With rev-vdW-DF2, we obtain for a substitutional Cd impurity at the Al site in Al2 Co1 (P4/mmm) (sublattice concentration 1/16) a density of states within about 0.4 eV of the Fermi level of 0.451 states/eV per atom.
With DFT (PBEsol), we obtain for a neutral Ge-on-Cu antisite defect (site 1 of 3) in Cu5 Ge1 (Cmmm) (36 atoms/cell) a density of states within about 0.4 eV of the Fermi level of 0.292 states/eV per atom.
Calculations on a substitutional Ga impurity at the Au site in Au1 Cr1 Pt6 (P4/mmm) (sublattice concentration 1/4) with DFT (PBEsol) yield a density of states within about 0.4 eV of the Fermi level of 1.037 states/eV per atom, a spin polarisation near the Fermi level of 33.08 % and a largest spin moment on one atom of 2.303 μB.
Calculations on a neutral Pt-on-Fe antisite defect in Fe1 Ni5 Pt2 (Cmmm) (32 atoms/cell) with r2SCAN meta-GGA yield a density of states within about 0.4 eV of the Fermi level of 0.942 states/eV per atom, a spin polarisation near the Fermi level of -65.44 %, a net spin moment of the cell of 28.79 μB and a largest spin moment on one atom of 3.308 μB.
Calculations on P substituting for As (3-fold site) in As3Se2 (R-3m) (1 in 21) with r²SCAN+D3(BJ) yield a density of states within about 0.4 eV of the Fermi level of 0.397 states/eV per atom.
With DFT (PBEsol), we obtain for a neutral In-on-Yb antisite defect in C15b YbCu4In (24 atoms/cell) (remark: doubtful: the average over energy may be far from the value at the Fermi level itself, and can even change the other way) a density of states within about 0.4 eV of the Fermi level of 1.675 states/eV per atom.
With r2SCAN meta-GGA, we obtain for In1 Sc2 Se1 (R-3m) a density of states within about 0.4 eV of the Fermi level of 0.479 states/eV per atom.
Calculations on Ag substituting for Cu (site 2 of 2) in Cu3AsSe4 (I-42m) (1 in 12) with DFT (PBEsol) yield a density of states within about 0.4 eV of the Fermi level of 0.407 states/eV per atom.
Calculations on P1 Pt6 Y2 (C2/m) with HSEsol yield a density of states within about 0.4 eV of the Fermi level of 0.276 states/eV per atom, a shear modulus (Hill average) of 64.94 GPa, a Young's modulus (Hill average) of 175.3 GPa and a Poisson's ratio (Hill average) of 0.350.
With r²SCAN+rVV10, we obtain for a substitutional N impurity at the S site in In2 Pd3 S2 (R-3m) (sublattice concentration 1/8) a density of states within about 0.4 eV of the Fermi level of 0.392 states/eV per atom.
With DFT-LDA, we obtain for a substitutional Si impurity at the Ge site (5-fold site) in Cu1 Ge2 La1 Ni1 (Cmme) (sublattice concentration 1/12) a density of states within about 0.4 eV of the Fermi level of 0.460 states/eV per atom.
With r²SCAN+rVV10, we obtain for a neutral Al-on-Ag antisite defect (14-fold site) in Ag3 Al2 Zn3 (C2/m) (32 atoms/cell) a density of states within about 0.4 eV of the Fermi level of 0.224 states/eV per atom.
Calculations on a neutral Ca vacancy in CaHf3N4 (P63/mmc) (48-atom cell) with r2SCAN meta-GGA yield a density of states within about 0.4 eV of the Fermi level of 0.202 states/eV per atom.
Calculations on a neutral Al-on-Cu antisite defect (next to 8 Al and 4 Pt) in Al3 Cu2 Pt3 (P4mm) (32 atoms/cell) with HSE06 hybrid DFT yield a density of states within about 0.4 eV of the Fermi level of 0.291 states/eV per atom.
Calculations on C2 N4 Ta1 Zr5 (P-6m2) with r2SCAN meta-GGA yield a density of states within about 0.4 eV of the Fermi level of 0.240 states/eV per atom.
With HSEsol, we obtain for CrNiGe (Cmcm) a density of states within about 0.4 eV of the Fermi level of 0.298 states/eV per atom and a largest spin moment on one atom of 3.331 μB.
Calculations on Cu1 Ga2 Pd3 (P4/mmm) with r²SCAN+rVV10 yield a density of states within about 0.4 eV of the Fermi level of 0.340 states/eV per atom.
Calculations on S substituting for N (site 3 of 4) in Hf7ZrN8 (P-1) (1 in 16) with DFT (PBEsol) yield a density of states within about 0.4 eV of the Fermi level of 0.313 states/eV per atom.
With HSE06 hybrid DFT, we obtain for a neutral Ge-site vacancy (5-fold site) in Ge7 Ir5 (I4mm) (36 atoms/cell) a density of states within about 0.4 eV of the Fermi level of 0.261 states/eV per atom.
With HISS, we obtain for Ge3 Ti5 (P-31m) a density of states within about 0.4 eV of the Fermi level of 0.392 states/eV per atom.
With DFT-LDA, we obtain for Pd8AgZn2 (C2/m) a density of states within about 0.4 eV of the Fermi level of 0.820 states/eV per atom.
Calculations on a neutral Te-on-S antisite defect (site 3 of 3) in Mo3 Re1 S6 Te2 (Pmm2) (24 atoms/cell) with r²SCAN+D3(BJ) yield a density of states within about 0.4 eV of the Fermi level of 0.224 states/eV per atom.
Calculations on a substitutional Ag impurity at the Au site in Au1 Nb6 Ru1 (Pm-3) (sublattice concentration 1/4) with TASK yield a density of states within about 0.4 eV of the Fermi level of 0.712 states/eV per atom.
Calculations on Ca substituting for V in B2 VRu (Pm-3m) (25% Ca) with DFT (PBEsol) yield a density of states within about 0.4 eV of the Fermi level of 0.988 states/eV per atom.